Relaxed structures from a DFT study of interstitial C near the interface of amorphous Al2O3 on amorphous InGa3Zn2O8

They can include metastable forms and reference structures, such as a clean host or a free molecule. Learned potentials proposed many of the starting structures, and made any amorphous part.

A periodic cell (Al52CGa30In10O158Zn20, charge +1, net moment 1 μB), relaxed in r2SCAN:
271
Lattice="11 0 0 0 11 0 0 0 25.3497" pbc="T T T"
O 7.876 9.261 0.216
In 2.434 3.903 0.349
O 0.315 9.959 0.291
Zn 7.421 0.121 0.72
Zn 3.583 0.735 0.674
O 5.626 7.115 0.7
Ga 5.779 5.235 0.991
Ga 3.565 7.316 1.001
Ga 9.597 9.063 1.008
O 5.792 3.211 1.118
O 3.776 5.362 1.238
C 8.634 4.643 1.279
O 1.644 7.834 1.263
O 7.801 5.541 1.515
O 0.063 1.163 1.647
In 0.294 6.276 1.599
O 2.962 2.332 1.683
O 3.357 10.155 1.708
Zn 0.045 3.04 1.791
Zn 1.502 9.819 1.838
O 9.746 4.609 1.906
O 8.926 10.516 2.15
O 6.208 0.371 2.218
O 1.228 4.464 2.416
O 9.928 7.789 2.457
Ga 6 2.135 2.578
O 3.987 7.828 2.777
O 5.781 5.465 2.981
Zn 4.019 4.637 3.134
Ga 10.211 0.422 3.16
O 7.231 8.093 3.215
Ga 3.858 9.876 3.443
Ga 2.805 2.062 3.484
O 7.48 2.651 3.542
Ga 5.633 7.294 3.457
O 0.466 9.992 3.548
In 7.224 10.125 3.604
O 4.63 2.709 3.783
O 0.987 6.731 3.831
Zn 7.191 4.519 3.948
Zn 8.614 7.099 4.019
Ga 10.961 8.254 3.982
O 2.943 0.401 4.125
O 10.105 1.938 4.22
Ga 1.294 4.788 4.237
Zn 2.854 7.152 4.384
O 5.367 9.766 4.466
O 1.783 2.931 4.711
O 3.107 5.233 4.729
O 8.557 5.45 4.844
O 8.714 10.854 4.879
Ga 8.329 1.768 5.001
O 2.869 8.967 5
O 5.028 7.259 5.221
Zn 1.647 10.532 5.162
Ga 5.332 2.575 5.536
O 9.89 8.03 5.455
O 6.569 1.219 5.723
O 6.095 4.228 5.686
Zn 10.729 2.85 5.883
O 0.485 4.711 5.916
Ga 4.49 8.877 6.039
Zn 4.846 5.695 6.253
O 8.771 2.86 6.491
O 0.507 10.291 6.627
In 2.378 3.865 6.725
Zn 10.736 6.369 6.671
In 9.203 9.73 6.679
O 4.013 2.481 6.786
In 7.841 4.983 6.784
O 4.47 10.529 6.972
O 7.128 9.327 7.128
Ga 6.263 10.936 7.068
O 1.431 7.109 7.333
O 0.928 2.419 7.518
O 6.241 6.16 7.642
O 3.697 5.132 7.747
Ga 0.906 8.765 7.745
Zn 1.485 0.555 7.847
O 9.346 5.879 7.833
O 4.179 8.172 7.851
O 9.073 0.305 8.132
O 10.154 8.758 8.378
O 6.21 1.182 8.505
Ga 4.531 1.971 8.482
In 8.114 2.177 8.465
Zn 2.953 6.769 8.683
Ga 3.885 9.916 8.729
O 7.181 4.074 8.814
In 6.205 7.956 8.766
O 1.999 9.739 8.804
Ga 5.429 4.929 8.918
O 3.236 0.826 9
Ga 0.394 2.75 9.308
Zn 8.886 5.072 9.525
O 9.649 3.211 9.576
O 4.614 3.349 9.697
O 5.484 9.748 9.689
O 1.683 3.987 9.794
Ga 9.521 7.883 9.842
O 0.286 0.93 9.868
Ga 9.644 10.957 9.87
O 4.855 6.368 9.971
O 7.775 7.404 9.995
Zn 1.966 0.141 10.443
Zn 6.35 0.231 10.543
O 2.067 7.028 10.536
O 8.203 1.003 10.574
O 10.036 6.297 10.619
Ga 3.152 3.374 10.823
O 9.86 9.452 10.96
In 0.832 5.451 11.171
O 3.031 9.82 11.284
O 2.515 1.819 11.59
In 9.159 2.556 11.7
Ga 4.505 6.389 11.779
Zn 7.933 6.365 11.755
Ga 2.222 8.318 11.879
O 5.348 1.036 12.023
O 0.018 3.543 11.951
O 3.538 4.726 12.036
O 8.212 4.447 12.101
O 6.14 6.886 12.435
Zn 3.734 0.147 12.531
O 10.327 1.094 12.845
Ga 1.116 1.564 12.827
Ga 9.898 9.091 12.814
O 3.519 7.485 12.957
O 8.538 7.847 13.002
O 0.679 8.336 13.005
O 0.693 5.636 13.291
Ga 6.194 1.866 13.386
O 2.002 0.059 13.49
Ga 6.773 8.251 13.541
O 8.041 2.114 13.627
O 5.996 3.679 13.643
Al 0.081 4.057 13.667
Zn 4.115 4.137 13.753
Al 7.83 4.092 13.804
O 6.569 10.043 13.761
O 1.293 2.858 14.089
Al 0.746 7.057 14.272
O 9.739 10.021 14.403
Ga 9.466 0.933 14.592
O 9.571 4.034 14.573
O 7.522 5.591 14.783
Al 3.774 7.498 14.803
O 4.237 5.702 15.002
O 5.535 1.361 15.098
O 5.801 7.612 15.084
O 3.393 9.296 15.074
Al 2.022 10.459 15.131
O 2.129 6.793 15.275
O 10.368 7.268 15.313
Al 6.497 10.845 15.299
O 3.318 3.426 15.494
Al 5.906 5.781 15.614
Al 8.809 6.479 15.712
O 8.097 0.345 15.908
O 10.568 1.893 15.902
Al 1.476 2.501 15.854
Al 2.591 5.125 15.877
Al 9.978 8.984 15.892
O 2.311 0.942 16.031
O 0.695 9.645 16.043
O 8.308 8.207 16.072
Al 4.821 2.689 16.151
O 0.886 4.272 16.154
Al 9.89 3.567 16.385
O 5.863 4.113 16.471
O 5.776 9.81 16.505
Al 6.629 8.213 16.713
Al 4.108 9.364 16.712
O 8.172 2.848 16.92
O 9.061 5.173 16.919
O 4.137 7.654 17
O 6.763 6.362 17.165
Al 7.401 4.395 17.332
Al 8.064 1.194 17.47
O 4.378 1.908 17.632
O 2.73 5.31 17.618
O 2.943 10.172 17.636
O 1.623 2.507 17.813
Al 1.186 9.595 17.782
Al 2.747 0.993 17.909
Al 2.972 6.987 18.135
O 10.372 3.443 18.238
Al 1.265 4.34 18.204
O 1.492 7.933 18.242
O 10.284 9.086 18.159
O 6.632 0.597 18.334
O 6.963 8.542 18.435
O 9.438 0.79 18.511
O 0.973 0.184 18.609
Al 0.007 1.788 18.566
O 0.204 5.716 18.6
Al 7.351 6.842 18.897
Al 9.566 5.034 18.976
Al 10.847 7.416 18.982
O 7.618 4.704 19.065
O 9.08 6.83 19.125
Al 5.195 1.499 19.167
Al 6.483 10.044 19.362
Al 9.54 10.217 19.37
O 3.492 0.876 19.653
O 4.852 9.314 19.668
O 3.575 6.816 19.764
O 1.963 4.241 19.997
O 6.05 6.403 20.016
O 6.006 2.864 20.081
O 0.522 1.87 20.297
O 8.041 10.018 20.26
Al 6.209 4.662 20.405
Al 1.071 0.118 20.491
O 5.778 0.407 20.624
Al 5.011 7.783 20.627
O 2.187 9.701 20.586
Al 3.034 5.471 20.732
O 0.276 7.452 20.714
Al 3.87 10.414 20.689
O 9.871 4.693 20.753
O 10.521 10.288 20.805
Al 1.415 3.043 21.192
O 4.463 4.583 21.313
Al 6.555 1.779 21.425
Al 1.846 8.116 21.537
Al 0.226 5.786 21.582
O 6.379 8.41 21.659
O 8.264 2.141 21.892
Al 8.827 3.9 21.925
O 7.265 4.78 21.899
O 1.99 6.26 21.897
O 3.713 8.235 21.879
Al 7.718 9.422 21.901
O 2.798 2.374 22.121
O 1.127 0.319 22.291
O 0.7 4.051 22.405
O 4.001 10.898 22.528
Al 4.169 3.373 22.559
Al 10.758 10.099 22.604
O 5.659 2.417 22.818
O 9.22 8.956 22.753
O 7.177 10.929 22.903
Al 2.569 0.834 23.036
O 10.287 6.039 23.072
O 0.932 8.765 23.086
Al 6.667 5.705 23.3
Al 8.5 1.106 23.37
O 5.119 6.368 23.388
Al 4.301 7.868 23.462
Al 5.449 10.737 23.56
O 9.303 3.765 23.653
Al 9.441 7.425 23.66
O 10.053 0.419 23.818
Al 0.007 4.359 23.979
O 7.738 6.949 24.044
O 5.467 9.08 24.18
O 3.962 3.455 24.324
O 6.58 4.398 24.562
O 2.995 7.924 24.648
O 2.114 0.775 24.713
Al 5.563 2.657 24.699
Al 1.159 8.364 24.836
O 5.214 0.871 24.915
O 7.75 1.753 24.875
Al 6.692 8.083 25.017
O 0.387 2.828 25.065
Ga 8.196 3.535 25.088
O 0.966 5.332 25.144
Al 0.362 0.902 25.176
O 10.355 7.703 25.167

A periodic cell (Al52CGa30In10O158Zn20, charge +2), relaxed in HSE06:
271
Lattice="11 0 0 0 11 0 0 0 25.3497" pbc="T T T"
O 7.844 9.271 0.236
In 2.477 3.908 0.305
O 0.321 9.968 0.299
Zn 7.176 0.087 0.589
Zn 3.588 0.75 0.662
O 5.644 7.106 0.679
Ga 5.803 5.229 0.969
Ga 3.593 7.303 0.971
Ga 9.58 9.079 1.01
O 5.83 3.194 1.11
O 3.801 5.354 1.206
O 1.658 7.827 1.245
C 8.649 4.646 1.255
O 7.809 5.519 1.516
O 0.059 1.2 1.624
In 0.304 6.287 1.581
O 2.962 2.358 1.684
Zn 0.094 3.083 1.703
Zn 1.526 9.792 1.826
O 3.364 10.204 1.752
O 9.761 4.615 1.867
O 6.224 0.381 2.24
O 8.959 10.476 2.207
O 1.228 4.501 2.417
O 9.939 7.775 2.445
Ga 6.038 2.145 2.585
O 4.007 7.827 2.74
O 5.791 5.458 2.964
Ga 10.249 0.434 3.114
Zn 4.031 4.637 3.106
O 7.235 8.076 3.226
Ga 5.636 7.285 3.436
Ga 2.824 2.071 3.482
Ga 3.881 9.928 3.471
O 0.485 9.993 3.542
O 7.488 2.633 3.594
In 7.253 10.102 3.565
O 4.65 2.705 3.775
O 0.99 6.759 3.843
Zn 7.189 4.512 3.951
Zn 8.621 7.091 4.027
Ga 10.947 8.266 3.964
O 2.949 0.431 4.163
Ga 1.311 4.817 4.227
O 10.104 1.837 4.294
Zn 2.868 7.176 4.322
O 5.398 9.775 4.461
O 1.806 2.959 4.695
O 3.12 5.254 4.691
O 8.533 5.452 4.865
Ga 8.32 1.719 5.043
O 2.899 8.98 4.977
O 8.611 10.813 4.965
O 5.034 7.263 5.201
Zn 1.645 10.511 5.159
O 9.884 8.053 5.439
Ga 5.333 2.584 5.533
O 6.079 4.237 5.686
O 6.554 1.246 5.787
Zn 10.702 2.875 5.895
O 0.502 4.711 5.902
Ga 4.508 8.872 6.023
Zn 4.826 5.709 6.246
O 8.762 2.843 6.51
O 0.521 10.296 6.645
In 2.377 3.843 6.691
Zn 10.735 6.355 6.686
In 9.17 9.708 6.699
O 4.014 2.489 6.781
In 7.806 4.974 6.786
O 4.473 10.514 6.964
Ga 6.257 10.93 7.085
O 7.112 9.321 7.177
O 1.401 7.124 7.352
O 0.93 2.448 7.527
O 3.657 5.123 7.717
O 6.212 6.148 7.653
O 9.33 5.833 7.807
O 4.173 8.164 7.834
Ga 0.89 8.777 7.765
Zn 1.431 0.559 7.888
O 9.052 0.295 8.146
O 10.13 8.733 8.358
O 6.194 1.177 8.526
Ga 4.515 1.962 8.472
In 8.098 2.171 8.475
Zn 2.93 6.761 8.677
Ga 3.87 9.906 8.703
O 7.156 4.056 8.797
In 6.171 7.944 8.78
O 1.996 9.717 8.83
Ga 5.403 4.92 8.915
O 3.218 0.816 8.969
Ga 0.387 2.763 9.319
Zn 8.88 5.064 9.512
O 9.637 3.197 9.575
O 4.568 3.348 9.671
O 5.456 9.745 9.682
O 0.296 0.924 9.82
O 1.657 3.996 9.827
Ga 9.487 7.894 9.838
Ga 9.636 10.984 9.881
O 4.834 6.351 9.971
O 7.753 7.386 9.973
Zn 1.999 0.159 10.457
Zn 6.324 0.234 10.552
O 8.202 1.021 10.579
O 10.021 6.307 10.589
O 2.057 7.004 10.553
Ga 3.132 3.38 10.836
O 9.834 9.462 10.94
In 0.792 5.463 11.183
O 3.009 9.811 11.32
O 2.486 1.821 11.582
In 9.155 2.569 11.717
Ga 4.489 6.381 11.785
Zn 7.902 6.372 11.767
Ga 2.216 8.299 11.889
O 10.985 3.576 11.951
O 3.57 4.706 12.043
O 5.343 1.022 12.051
O 8.191 4.448 12.099
O 6.115 6.912 12.427
Zn 3.759 0.082 12.586
O 10.344 1.115 12.837
Ga 9.888 9.081 12.796
Ga 1.137 1.547 12.867
O 3.504 7.469 12.969
O 8.509 7.872 12.975
O 0.657 8.319 12.988
O 0.692 5.631 13.288
Ga 6.2 1.856 13.408
O 2.019 0.056 13.53
O 8.048 2.104 13.614
Ga 6.753 8.258 13.551
O 6.009 3.665 13.659
Al 0.074 4.056 13.674
Zn 4.137 4.143 13.772
Al 7.829 4.097 13.808
O 6.539 10.046 13.783
O 1.297 2.869 14.089
Al 0.74 7.047 14.268
O 9.735 10.033 14.367
Ga 9.461 0.947 14.583
O 9.563 4.032 14.571
O 7.521 5.596 14.784
Al 3.763 7.489 14.827
O 4.239 5.704 15.016
O 5.539 1.363 15.114
O 5.806 7.611 15.095
O 3.389 9.29 15.083
Al 2.022 10.456 15.174
O 2.118 6.78 15.272
O 10.346 7.269 15.281
Al 6.492 10.845 15.323
O 3.322 3.428 15.499
Al 5.909 5.784 15.627
Al 8.795 6.482 15.731
Al 9.97 8.986 15.832
O 8.1 0.347 15.905
O 10.563 1.9 15.884
Al 1.467 2.508 15.861
Al 2.587 5.119 15.884
O 2.298 0.952 16.044
O 8.315 8.22 16.076
O 0.668 9.644 16.053
Al 4.821 2.694 16.166
O 0.882 4.271 16.152
Al 9.891 3.566 16.387
O 5.868 4.117 16.482
O 5.77 9.803 16.521
Al 6.636 8.215 16.721
Al 4.103 9.353 16.723
O 8.179 2.846 16.923
O 9.066 5.17 16.92
O 4.121 7.642 16.988
O 6.783 6.366 17.162
Al 7.41 4.39 17.334
Al 8.073 1.192 17.47
O 4.375 1.904 17.638
O 2.723 5.307 17.62
O 2.917 10.169 17.613
O 1.617 2.511 17.819
Al 1.16 9.589 17.8
Al 2.739 0.992 17.913
Al 2.967 6.979 18.137
O 10.376 3.447 18.241
Al 1.264 4.34 18.211
O 10.309 9.086 18.22
O 6.64 0.595 18.334
O 1.496 7.929 18.253
O 6.957 8.531 18.444
O 9.448 0.796 18.511
O 0.975 0.19 18.621
Al 0.012 1.795 18.577
O 0.211 5.716 18.618
Al 7.359 6.835 18.902
Al 9.573 5.038 18.978
Al 10.849 7.419 18.998
O 7.619 4.706 19.066
O 9.086 6.824 19.123
Al 5.197 1.488 19.165
Al 6.487 10.041 19.364
Al 9.554 10.231 19.382
O 3.499 0.862 19.649
O 4.847 9.319 19.651
O 3.6 6.805 19.755
O 1.984 4.244 19.996
O 6.069 6.404 20.035
O 6.006 2.862 20.078
O 0.534 1.879 20.304
O 8.049 10.018 20.25
Al 6.217 4.659 20.407
Al 1.066 0.127 20.5
O 5.791 0.403 20.621
Al 5.019 7.789 20.612
O 2.173 9.705 20.591
Al 3.052 5.472 20.734
O 0.271 7.454 20.729
Al 3.858 10.399 20.677
O 9.878 4.699 20.756
O 10.512 10.317 20.827
Al 1.435 3.051 21.186
O 4.476 4.577 21.33
Al 6.573 1.778 21.403
Al 1.84 8.12 21.535
Al 0.24 5.787 21.576
O 6.372 8.447 21.646
O 8.275 2.144 21.876
Al 8.838 3.899 21.913
O 7.274 4.771 21.902
O 2.003 6.272 21.884
O 3.715 8.25 21.86
Al 7.733 9.427 21.887
O 2.806 2.374 22.125
O 1.125 0.324 22.302
O 0.726 4.068 22.392
O 3.999 10.902 22.515
Al 4.196 3.347 22.555
Al 10.759 10.107 22.61
O 5.676 2.38 22.811
O 9.225 8.961 22.754
O 7.201 10.928 22.896
Al 2.572 0.835 23.027
O 10.314 6.039 23.082
O 0.929 8.77 23.09
Al 6.673 5.717 23.282
Al 8.507 1.123 23.357
O 5.138 6.398 23.382
Al 4.305 7.887 23.441
Al 5.463 10.73 23.498
O 9.332 3.755 23.635
Al 9.464 7.431 23.649
O 10.051 0.433 23.828
Al 0.03 4.373 23.959
O 7.756 6.955 24.021
O 5.476 9.089 24.163
O 4.006 3.402 24.325
O 6.586 4.418 24.556
O 3.009 7.939 24.641
O 2.133 0.766 24.708
Al 5.632 2.624 24.684
O 7.703 1.797 24.826
Al 1.161 8.377 24.833
O 5.279 0.815 24.925
O 0.435 2.831 25.032
Ga 8.207 3.56 25.049
Al 6.694 8.073 24.984
O 0.988 5.319 25.148
Al 0.375 0.902 25.16
O 10.353 7.723 25.167

A periodic cell (Al52CGa30In10O158Zn20, charge +2), relaxed in HSE06:
271
Lattice="11 0 0 0 11 0 0 0 25.3497" pbc="T T T"
O 7.843 9.276 0.243
In 2.435 3.877 0.296
O 0.323 9.961 0.297
Zn 7.296 0.11 0.676
Zn 3.571 0.723 0.681
O 5.626 7.089 0.679
Ga 5.751 5.221 0.922
Ga 3.519 7.264 0.986
Ga 9.575 9.114 1.008
O 5.856 3.174 1.093
O 3.77 5.32 1.23
O 1.595 7.775 1.249
O 9.148 3.924 1.254
O 8.038 5.811 1.323
C 9.12 5.266 1.447
In 0.127 6.293 1.53
O 0.079 1.17 1.604
Zn 10.97 3.047 1.634
O 2.955 2.365 1.688
Zn 1.5 9.748 1.838
O 3.33 10.189 1.781
O 6.177 0.367 2.238
O 8.906 10.579 2.162
O 0.919 4.482 2.434
O 9.91 7.939 2.492
Ga 6.024 2.132 2.582
O 3.99 7.79 2.725
O 5.879 5.44 2.88
Ga 10.246 0.453 3.101
Zn 4.094 4.636 3.126
O 7.219 8.094 3.229
Ga 5.634 7.269 3.384
Ga 2.805 2.084 3.482
Ga 3.871 9.955 3.492
O 7.464 2.6 3.609
O 0.485 10.035 3.562
In 7.234 10.116 3.574
O 4.646 2.715 3.768
Zn 7.238 4.485 3.914
O 0.962 6.779 3.87
Ga 10.955 8.302 3.988
Zn 8.614 7.161 4.074
O 2.968 0.461 4.195
Ga 1.248 4.832 4.197
O 10.091 1.844 4.292
Zn 2.846 7.176 4.299
O 5.388 9.779 4.471
O 3.082 5.246 4.63
O 1.781 2.971 4.681
O 8.552 5.467 4.818
O 2.893 8.985 4.966
O 8.612 10.802 4.962
Ga 8.32 1.706 5.051
O 5.027 7.248 5.158
Zn 1.652 10.533 5.171
Ga 5.347 2.591 5.522
O 9.886 8.07 5.467
O 6.088 4.254 5.643
O 6.555 1.243 5.797
Zn 10.706 2.878 5.887
O 0.497 4.718 5.902
Ga 4.506 8.859 6.01
Zn 4.84 5.723 6.242
O 8.759 2.849 6.505
In 2.378 3.855 6.654
Zn 10.743 6.366 6.681
In 9.168 9.716 6.714
O 0.529 10.303 6.656
O 4.024 2.505 6.766
In 7.813 4.972 6.755
O 4.465 10.508 6.958
Ga 6.246 10.928 7.093
O 7.11 9.323 7.18
O 1.401 7.132 7.366
O 0.936 2.458 7.519
O 6.222 6.15 7.639
O 3.66 5.129 7.692
O 9.322 5.842 7.781
O 4.182 8.156 7.817
Ga 0.888 8.784 7.778
Zn 1.436 0.57 7.89
O 9.049 0.306 8.147
O 10.131 8.753 8.38
O 6.186 1.181 8.529
Ga 4.508 1.971 8.46
In 8.095 2.178 8.478
Zn 2.932 6.759 8.674
Ga 3.871 9.902 8.693
O 7.154 4.061 8.782
In 6.176 7.944 8.775
O 2.004 9.712 8.843
Ga 5.407 4.923 8.903
O 3.215 0.821 8.957
Ga 0.387 2.773 9.307
Zn 8.883 5.08 9.489
O 9.638 3.21 9.57
O 4.563 3.357 9.66
O 5.455 9.744 9.673
O 0.298 0.931 9.815
O 1.654 4.005 9.827
Ga 9.487 7.909 9.858
Ga 9.639 10.992 9.883
O 4.833 6.353 9.96
O 7.756 7.384 9.971
Zn 2.005 0.163 10.454
Zn 6.318 0.24 10.546
O 8.201 1.031 10.575
O 10.026 6.311 10.578
O 2.065 7.005 10.56
Ga 3.131 3.387 10.83
O 9.828 9.475 10.955
In 0.792 5.467 11.187
O 3.01 9.817 11.327
O 2.486 1.828 11.578
In 9.156 2.576 11.716
Ga 4.486 6.386 11.777
Zn 7.901 6.37 11.768
Ga 2.216 8.304 11.893
O 5.344 1.026 12.049
O 10.986 3.577 11.957
O 3.573 4.71 12.039
O 8.193 4.452 12.103
O 6.113 6.918 12.419
Zn 3.759 0.09 12.587
O 10.341 1.115 12.838
Ga 9.887 9.089 12.813
Ga 1.134 1.558 12.861
O 3.505 7.471 12.968
O 8.51 7.874 12.976
O 0.657 8.325 12.993
O 0.683 5.639 13.292
Ga 6.201 1.859 13.407
O 2.018 0.068 13.526
Ga 6.752 8.26 13.549
O 8.048 2.108 13.615
O 6.008 3.669 13.659
Al 0.073 4.061 13.679
Zn 4.136 4.147 13.771
Al 7.828 4.098 13.812
O 6.542 10.048 13.781
O 1.296 2.874 14.091
Al 0.737 7.055 14.274
O 9.736 10.034 14.388
Ga 9.463 0.948 14.587
O 9.562 4.034 14.576
O 7.521 5.6 14.786
Al 3.763 7.492 14.825
O 4.237 5.705 15.017
O 5.536 1.364 15.111
O 5.803 7.613 15.092
O 3.391 9.295 15.078
Al 2.024 10.463 15.166
O 2.118 6.782 15.273
O 10.348 7.274 15.296
Al 6.493 10.847 15.321
O 3.321 3.431 15.5
Al 5.907 5.786 15.625
Al 8.795 6.485 15.732
O 8.097 0.355 15.906
O 10.564 1.902 15.887
Al 1.468 2.51 15.861
Al 2.586 5.122 15.886
Al 9.973 8.989 15.865
O 2.304 0.954 16.044
O 0.681 9.646 16.048
O 8.311 8.22 16.078
Al 4.821 2.695 16.166
O 0.881 4.273 16.154
Al 9.89 3.568 16.391
O 5.868 4.118 16.479
O 5.771 9.806 16.519
Al 6.633 8.216 16.72
Al 4.104 9.357 16.717
O 8.178 2.851 16.927
O 9.064 5.173 16.923
O 4.118 7.647 16.987
O 6.776 6.368 17.162
Al 7.407 4.395 17.334
Al 8.071 1.197 17.472
O 4.379 1.911 17.642
O 2.719 5.311 17.622
O 2.928 10.173 17.619
O 1.618 2.511 17.817
Al 1.171 9.593 17.791
Al 2.744 0.996 17.912
Al 2.964 6.984 18.136
O 10.376 3.448 18.243
Al 1.261 4.339 18.213
O 1.49 7.933 18.25
O 10.296 9.088 18.185
O 6.639 0.599 18.335
O 6.951 8.532 18.443
O 9.448 0.796 18.509
O 0.977 0.187 18.615
Al 0.013 1.793 18.575
O 0.208 5.715 18.627
Al 7.352 6.835 18.902
Al 9.565 5.039 18.98
Al 10.846 7.42 18.991
O 7.612 4.714 19.066
O 9.082 6.83 19.118
Al 5.203 1.497 19.171
Al 6.485 10.044 19.361
Al 9.551 10.228 19.372
O 3.499 0.873 19.652
O 4.85 9.321 19.665
O 3.591 6.81 19.756
O 1.985 4.234 19.994
O 6.064 6.406 20.04
O 6.013 2.865 20.093
O 8.047 10.017 20.248
O 0.54 1.873 20.3
Al 6.216 4.663 20.415
Al 1.074 0.122 20.493
O 5.793 0.412 20.624
Al 5.012 7.789 20.623
O 2.186 9.704 20.597
Al 3.045 5.47 20.727
O 0.269 7.46 20.722
Al 3.866 10.412 20.678
O 9.851 4.707 20.759
O 10.521 10.308 20.809
Al 1.434 3.045 21.188
O 4.47 4.58 21.324
Al 6.572 1.781 21.423
Al 1.842 8.113 21.536
Al 0.222 5.79 21.569
O 6.367 8.436 21.656
O 8.275 2.151 21.912
Al 8.838 3.911 21.947
O 7.266 4.772 21.92
O 1.987 6.258 21.878
O 3.711 8.22 21.881
Al 7.723 9.425 21.884
O 2.806 2.387 22.147
O 1.126 0.325 22.297
O 0.681 4.054 22.374
O 4.007 10.897 22.51
Al 4.195 3.37 22.568
Al 10.76 10.102 22.596
O 9.224 8.973 22.735
O 5.681 2.407 22.831
O 7.183 10.922 22.899
Al 2.579 0.827 23.024
O 10.298 6.048 23.071
O 0.928 8.767 23.085
Al 6.68 5.742 23.285
Al 8.499 1.097 23.368
O 5.114 6.351 23.404
Al 4.293 7.852 23.465
Al 5.453 10.7 23.523
Al 9.451 7.445 23.633
O 9.305 3.793 23.69
O 10.05 0.419 23.826
Al 0.028 4.362 23.957
O 7.738 6.997 23.993
O 5.46 9.061 24.177
O 4.014 3.428 24.341
O 6.635 4.477 24.619
O 2.147 0.733 24.703
Al 5.589 2.572 24.695
O 2.984 7.918 24.656
O 7.7 1.769 24.847
Al 1.137 8.36 24.83
O 5.233 0.802 24.921
O 0.474 2.799 24.987
Al 6.692 8.075 25.014
Al 0.394 0.877 25.147
Ga 8.167 3.534 25.082
O 0.993 5.304 25.127
O 10.329 7.754 25.147
